{"compound": "orthorhombic GeS", "method": "PBE0-1/3", "remark": "doubtful", "extinction coefficient at 589 nm": 0.000}